{"compound": "Hf-Ti-Bi compound HfTi₃Bi", "space_group": "C2/m, #12", "method": "DFT (r2SCAN)", "magnetic moment [μB/atom]": 0.00}
{"compound": "Nb-Mo-Cr compound NbMo₆Cr", "space_group": "Amm2, #38", "method": "DFT (r2SCAN)", "magnetic moment [μB/atom]": 0.09}
{"compound": "Fe-Ni-Sn compound Fe₂Ni₈Sn", "space_group": "C2/m, #12", "method": "DFT (r2SCAN)", "magnetic moment [μB/atom]": 0.95}
{"compound": "Co-Pd-Ag compound CoPd₄Ag", "space_group": "P4/mmm, #123", "method": "DFT (r2SCAN)", "magnetic moment [μB/atom]": 0.00}
{"compound": "GdBN₂", "space_group": "R3̄c, #167", "method": "DFT (r2SCAN)", "magnetic moment [μB/atom]": 0.00}
{"compound": "yttrium manganese palladium silicide Y₂MnPd₃Si₄", "space_group": "P4̄m2, #115", "method": "DFT (r2SCAN)", "magnetic moment [μB/atom]": 0.00}
{"compound": "Y-Rh compound Y₇Rh₃", "space_group": "P6₃mc, #186", "method": "DFT (r2SCAN)", "magnetic moment [μB/atom]": 0.03}
{"compound": "barium indium neptunium oxide Ba₂InNpO₆", "space_group": "Fm3̄m, #225", "method": "DFT (r2SCAN)", "magnetic moment [μB/atom]": 0.00}
{"compound": "manganese tin telluride MnSnTe₂", "space_group": "R3̄m, #166", "method": "r2SCAN+rVV10", "magnetic moment [μB/atom]": 0.00}
{"compound": "KYbFeO3", "space_group": "Cmcm", "method": "r2SCAN+U", "magnetic moment [μB/atom]": 0.50}
{"compound": "KMnTiSe3", "space_group": "P-1", "method": "DFT (r2SCAN)", "magnetic moment [μB/atom]": 0.00}
{"compound": "lithium cerium iridium silicide LiCe₂Ir₄Si₃", "space_group": "P4̄m2, #115", "method": "DFT (r2SCAN)", "magnetic moment [μB/atom]": 0.19}
{"compound": "Rh-Pt-In compound Rh₄Pt₄In", "space_group": "I4/mmm, #139", "method": "DFT (r2SCAN)", "magnetic moment [μB/atom]": 0.10}
{"compound": "Pa₂IBr₈", "space_group": "C2/m, #12", "method": "r2SCAN+rVV10", "magnetic moment [μB/atom]": 0.09}
{"compound": "sodium scandium plutonium bromide NaScPuBr₆", "space_group": "P3̄1c, #163", "method": "r2SCAN+U", "magnetic moment [μB/atom]": 0.67}
{"compound": "TlCu2RuCl8", "space_group": "P-1", "method": "r2SCAN+U+rVV10", "magnetic moment [μB/atom]": 0.00}
{"compound": "magnesium chromium oxide Mg₆CrO₈", "space_group": "Fm3̄m, #225", "method": "r2SCAN+U", "magnetic moment [μB/atom]": 0.13}
{"compound": "Ca-Ir-Zn compound Ca₂Ir₂Zn", "space_group": "Immm, #71", "method": "DFT (r2SCAN)", "magnetic moment [μB/atom]": 0.00}
{"compound": "RbCuAsCl₆", "space_group": "C2, #5", "method": "r2SCAN+rVV10", "magnetic moment [μB/atom]": 0.11}
{"compound": "La4GeSi3", "space_group": "Pmm2", "method": "DFT (r2SCAN)", "magnetic moment [μB/atom]": 0.00}
{"compound": "Mg-Pd-Cu compound MgPd₁₄Cu", "space_group": "Amm2, #38", "method": "DFT (r2SCAN)", "magnetic moment [μB/atom]": 0.25}
{"compound": "Na2LaPuSe4", "space_group": "P2/m", "method": "r2SCAN+rVV10", "magnetic moment [μB/atom]": 0.00}
{"compound": "EuTiF6", "space_group": "Fm-3m", "method": "DFT (r2SCAN)", "magnetic moment [μB/atom]": 0.88}
{"compound": "lutetium uranium oxide LuUO₄", "space_group": "R3̄m, #166", "method": "r2SCAN+U", "magnetic moment [μB/atom]": 0.00}
{"compound": "Hf-Ti-Cu compound HfTiCu₃", "space_group": "P4/nmm, #129", "method": "DFT (r2SCAN)", "magnetic moment [μB/atom]": 0.00}
{"compound": "calcium iridium oxide Ca₂Ir₃O₈", "space_group": "C2/m, #12", "method": "DFT (r2SCAN)", "magnetic moment [μB/atom]": 0.00}
{"compound": "RbAgCoBr5", "space_group": "C2/c", "method": "r2SCAN+U+rVV10", "magnetic moment [μB/atom]": 0.00}
{"compound": "K4Np3VS8", "space_group": "R-3m", "method": "r2SCAN+rVV10", "magnetic moment [μB/atom]": 0.88}
{"compound": "Cs2AmCl8", "space_group": "C2/m", "method": "r2SCAN+rVV10", "magnetic moment [μB/atom]": 0.00}
{"compound": "cerium rhodium antimonide CeRhSb", "space_group": "Pnma, #62", "method": "DFT (r2SCAN)", "magnetic moment [μB/atom]": 0.00}
{"compound": "LiNpSe2", "space_group": "R-3m", "method": "DFT (r2SCAN)", "magnetic moment [μB/atom]": 1.00}
{"compound": "lithium magnesium tungsten oxide Li₃Mg₂WO₆", "space_group": "C2/m, #12", "method": "r2SCAN+U", "magnetic moment [μB/atom]": 0.00}